Calculated properties

[LAK on r²SCAN geometries] non-crystalline InGaZnO4, Ga atom (bonded to 4 O; 3.96 Å from the defect) at interstitial H (charge -1; as a hydroxyl; nearest metals Zn at 2.5 Å, Ga at 2.7 Å, Zn at 2.7 Å, In at 2.8 Å and Zn at 2.8 Å) (remark: such values missed their lab check; a learned potential made the glass; metals trap two of the electrons, and in HSE06 such forms are almost never as stable as charge +1; includes a lasting rearrangement of the glass): quadrupole coupling C_Q of ⁷¹Ga = 17.1 MHz